DFT (PBE) gives GeSnO2 (#99) a calculated energy gap of 0.9 eV. DFT (PBE) predicts that NdCuO2 (#141) (at the lattice parameters of NaNdO2) has a total DOS at the Fermi energy of 0.421 states/eV per atom, a spin polarization near EF of 89.28 % and a maximum site-projected spin moment of 2.836 Bohr magnetons. r2SCAN meta-GGA gives Si an incompressibility of 96 GPa. In the lab, it shows a bulk modulus of 99 GPa (experimental reference value). DFT-LDA gives LiHg3 (#194) (remark: doubtful: it relaxed to a cell whose proportions differ from the given one's by over 8%) a N(E) within ~0.2 eV of EF of 0.255 states/eV per atom.